Simulation summary

NiPt$_{3}$S$_{4}$ (P4$_{2}$/m); HSE06; theoretical bandgap: 1.41 eV
RbRh$_{4}$As$_{4}$ (I4/m); r²SCAN+rVV10; magnetic moment: 0.00 μ_B/atom